Simulation summary

## Ni at the bcc W Σ9 (114)[1-10] symmetric tilt GB, solute replacing W at 1.3 Å from the GB plane, coverage of 1 atom per 0.85 nm²
DFT (r2SCAN) results
remark: this method missed its lab check
solute binding energy relative to a substitutional site in bulk W, negative if bound: -1.10 eV